Simulation summary

We ran RPBE on the (1 0 0) facet of Ca3ZnO in Pm-3m and found that its adsorption energy of N by RPBE is -1.45 eV.